amorphous SiOCN with 11 at.% H (Si₄₀O₄₀N₁₈C₁₀H₁₄ model), reaction Si-O + H2S → Si-SH + H-O of one molecule with one Si-O bond, attack on the Si of an SiO4 unit at one 1.63 Å bond chosen for a low saddle point, leaving O shared by 2 Si with a bridging angle of 156°
functional: rev-vdW-DF2 on r2SCAN+rVV10 geometries
remark: not checked against measurements; the glass is a bond-switching model
insertion energy of the intact molecule from the gas phase to a site beside the bond in the empty glass: -0.56 eV

IrAl (space group Pm-3m), Cd migration by the vacancy mechanism, on Al's site, paired with a vacancy of Al
functional: r²SCAN
remark: this method missed its lab check; the ideal crystal is unstable in this method
activation energy of diffusion at a fixed vacancy concentration: 2.49 eV

the reaction MoH2Cp2* + O* → MoH2(cyclo[CCHCHCHCH])(Cp)* + OH* on Mo(110)
functional: rev-vdW-DF2
remark: this method missed its lab check; an adsorbate's ring lies on the surface, and has nearly left its metal
E_a relative to separately adsorbed reactants: 1.55 eV

reaction TiCp2* → Ti(Cp)* + (Cp)* on Si-terminated TiSi(210) (axes b < c < a)
functional: harmonic transition-state theory on r2SCAN+rVV10//rev-vdW-DF2
remark: the same calculation in rev-vdW-DF2 missed its lab check on barriers; the surface itself rearranges; DFT didn't follow the whole path
log10(k_f/s⁻¹) at 200 °C: 4.7
log10(k_f/s⁻¹) at 300 °C: 6.2
log10(k_f/s⁻¹) at 400 °C: 7.3

ordered AlSb0.5As0.5 (space group No. 115), bismuth incorporated on the aluminum sublattice, an ordered alloy
functional: HSE06
remark: spin-orbit coupling matters here, and is left out; a charge may not be stable
(+1/+2) double donor level above the valence band: 0.15 eV
(+1/+2) double donor level below the conduction band: 1.19 eV

ZrSiO4 (space group I41/amd), P on Si's site next to a vacancy of O, in its lowest form at each charge
functional: DD-r2SCAN
remark: not checked against measurements
V_rel (q = +1, E_F = VBM): -3.9 Å^3
defect relaxation volume in charge state +1 at E_F = E_CBM: 0.4 Å^3
change in formation energy per unit tensile biaxial strain in the (001) plane for charge state +1 with the Fermi level at the valence band maximum: 27 meV/%
lowest slope of formation energy vs. tensile strain among defect orientations, uniaxial stress along [100], charge +1, Fermi level at the valence band maximum: 4 meV/%
upper limit over orientations of the formation energy vs. tensile strain slope, uniaxial stress along [100], charge +1, Fermi energy at the valence band edge: 22 meV/%

monoclinic hafnium oxide, Li interstitial paired with a vacancy on the Hf sublattice (Liᵢ–V(Hf)), q = -1
functional: r²SCAN
remark: such values missed their lab check, which had only other elements; the frozen core may make Hf's shifts 10 to 20% too large
hafnium 4f initial-state core-level shift (CLS) in binding energy with respect to the pristine crystal, for the one atom with the lower value among 2 inequivalent types 3.2 Å from the center of the defect: -0.38 eV
initial-state ΔE_B(Hf 4f) w.r.t. perfect crystal (one atom at r = 3.2 Å from defect center, higher-valued of 2 site types at this r): -0.14 eV
hafnium 4f initial-state core-level shift (CLS) in binding energy with respect to the pristine crystal, for the one atom with the lower value among 2 inequivalent types 3.5 Å from the center of the defect: -0.34 eV
initial-state ΔE_B(Hf 4f) w.r.t. perfect crystal (one atom at r = 3.5 Å from defect center, higher-valued of 2 site types at this r): -0.27 eV
Hf 4f E_B(defective) − E_B(pristine) in the initial-state picture for an atom 3.6 Å from the defect centre: -0.49 eV
Hf 4f E_B(defective) − E_B(pristine) in the initial-state picture for an atom 3.7 Å from the defect centre: -0.09 eV

single Nb adatom on clean α-Al₂O₃(0001), not reacted with the substrate
functional: PBEsol
remark: the same calculation in r2SCAN+rVV10 missed its lab check; the program warned about an electronic state
energy gain on adsorption of an isolated atom, E(slab) + E(free atom) − E(adatom/slab): 3.50 eV

nitrided SiO2 on Si(001), Si atom (bonded to 1 H at 1.52 Å, 1 O at 1.65 Å and 2 Si at 2.33 to 2.34 Å; bonded to the added H; 1.3 Å into the Si from the interface) at a regular Si-Si bond with added H and OH (charge 0; 1.0 Å into the Si from the interface) in a stack
functional: HSE06 ΔSCF
remark: atoms' shifts narrowly missed their lab check; one small model of the interface; the frozen core made Si's shifts 12% too large in test molecules
Si 2p XPS chemical shift from the mean binding energy inside the defect-free silicon: 1.21 eV

single Pt adatom at a close-packed step on vicinal V(110)
functional: transition-state theory on RPBE with PBEsol's prefactor
remark: the same calculation in r2SCAN+rVV10 missed its lab check on barriers; the program warned about an electronic state
hop frequency per pathway for crossing the descending step at 25 °C: 3.3e-08 s⁻¹
hop frequency per pathway for crossing the descending step at 100 °C: 0.00029 s⁻¹
hop frequency per pathway for crossing the descending step at 250 °C: 9.3 s⁻¹
hop frequency per pathway for crossing the descending step at 400 °C: 2900 s⁻¹

C-alloyed SrHfO₃ perovskite with 1 C on the Hf sublattice per 8 formula units, zero stress, P1, pseudocubic a ≤ b ≤ c, monodomain, 0 K, clamped
functional: LDA
remark: the same calculation in r2SCAN+rVV10 missed its lab check
directionally averaged static relative permittivity ε_r: 23.4
ε_s along a: 23.4
static permittivity ε_b: 22.2
zero-frequency relative permittivity for E ∥ c: 24.4

complex of Zr_Mo and a nearby H adatom in unsupported monolayer 2H-MoTe₂
functional: HSE06
ground-state charge for electron chemical potential at midgap: -1 e
maximum stable defect charge q_max: 0.00 e
lowest stable charge state: -1 e

In-Ga-Zn oxide (amorphous, 2:3:1 metal atomic ratio), Zn atom (bonded to 4 O; 3.01 Å from the defect) at an O vacancy with one H 2.9 Å away (charge -1; as H on metal; the missing O was bonded to 1 In and 2 Ga; the metals nearest to the vacant site are Ga at 1.4 Å, Ga at 1.6 Å, In at 2.2 Å, Ga at 2.8 Å and Ga at 3.5 Å)
functional: r²SCAN
remark: not checked against measurements; a learned potential made the glass; metals trap two of the electrons, and in HSE06 such forms are almost never as stable as charge +1; without the cell's charged background, about 0.2 eV higher per unit of positive charge; with the core hole its sign may differ
Zn 1s binding energy shift without final-state effects, relative to the Zn average in the defect-free film: -0.11 eV
initial-state contribution to the Zn 1s binding energy shift, referenced to the same atom with no defect present: -0.03 eV

wurtzite aluminum nitride (space group P6₃mc), Si-on-Al substitution paired with a Sc-on-Al substitution (Si(Al)–Sc(Al)), charge state -1, C1 symmetry
functional: HSE06 at r2SCAN's lattice
average distance between the defect Si atom and 3 neighboring N atoms: 1.801 Å

diamond cubic silicon (space group Fd3̄m), S at a substitutional site paired with Pt at a substitutional site (S(Si)–Pt(Si)), charge 0, spin 1, about C3v symmetry, nucleus: Pt with 3 Si at 2.32 to 2.33 Å and 1 S at 2.42 Å, part of the defect and with the most spin
functional: HSE06
remark: transition-metal guests' couplings missed their lab check; the ground state is unsure; sensitive to the k-mesh; rough, as it's sensitive to the k-mesh; the orbital term is left out, and may be large
axial hyperfine parameter b for platinum-195 (defined by A∥ = a + 2b): -143 MHz

gaseous CoCp(NMe3), name: (cyclopentadienyl)(trimethylamine)cobalt
functional: binary-encounter-Bethe (BEB) theory on G0W0 levels//ωB97X-D3(BJ)
remark: not checked against measurements
k_iz (Maxwellian, T_e = 2 eV): 2.4e-15 m³/s
k_iz (Maxwellian, T_e = 3 eV): 1.1e-14 m³/s
k_iz (Maxwellian, T_e = 5 eV): 5.2e-14 m³/s
k_iz (Maxwellian, T_e = 10 eV): 2.2e-13 m³/s